Calculated properties

Crystal	Symmetry	Case	Method	Remark	Result
NiIn4C2	P-3	-	DFT (r2SCAN)	-	density ρ 6.67 g/cm^3; energy relative to the most stable decomposition products 60 meV/atom; cohesive energy 4.24 eV/atom; DOS at the Fermi level 0.29 per eV per atom
BaAu₂GeS₄	#20	-	DFT (r2SCAN)	-	bulk elastic modulus 34 GPa
InVMoF₆	#46	-	DFT (r2SCAN)	-	atomic volume 17.6 Å3/atom
ordered Sn₀.₅Ge₀.₅Sb	#8	ISPIN = 1	r2SCAN+rVV10	-	atomic volume 30.5 Å3/atom
Mn2Cu3Ga	R-3m	-	DFT (r2SCAN)	-	heat of formation -0.17 eV/atom
Ba₂AgTaO₅	#146	-	DFT (r2SCAN)	-	heat of formation -2.69 eV/atom
Ba₂CuCoN₂	#14	-	DFT (r2SCAN)	-	density ρ 5.72 g/cm^3; energy relative to the most stable decomposition products 1 meV/atom; cohesive energy 4.23 eV/atom; DOS at the Fermi level 0.03 per eV per atom
La₂Ni₂Se₅	#36	-	r2SCAN+rVV10	-	atomic volume 22.3 Å3/atom
AgSi₃As₅	#11	-	r2SCAN+rVV10	-	atomic volume 21.8 Å3/atom
NiPtAl	#62	-	DFT (r2SCAN)	-	atomic volume 13.1 Å3/atom
ZnAl₂SnO₅	#12	-	r2SCAN+rVV10	-	density ρ 5.19 g/cm^3; energy relative to the most stable decomposition products 62 meV/atom; cohesive energy 5.54 eV/atom
Co₃WN₅	#156	-	DFT (r2SCAN)	-	density ρ 7.60 g/cm^3; energy relative to the most stable decomposition products 213 meV/atom; cohesive energy 5.07 eV/atom; DOS at the Fermi level 0.36 per eV per atom
GaGe₂Bi	#122	-	hybrid DFT (HSE06)	-	computed band gap 0.00 eV
YV₄S₈	#194	-	DFT (r2SCAN)	the magnetic order is undecided	maximum atomic magnetic moment μ_max 0.99 μB; magnetisation μ_0M 0.00 T
HfMn₃Co₃Ni	#166	(011̄2) facet	DFT (r2SCAN)	-	work function Φ 4.09 eV
Tl₄In₂TeSe₄	#36	-	HSE06+D3	-	atomic volume 30.3 Å3/atom